First-principles data

PbBiO$_2$F (Pm)
functional: r2SCAN
ρ$_{calc}$: 8.48 g/cm3
energy relative to the most stable decomposition products: 23 meV atom⁻¹
cohesion energy: 3.98 eV per atom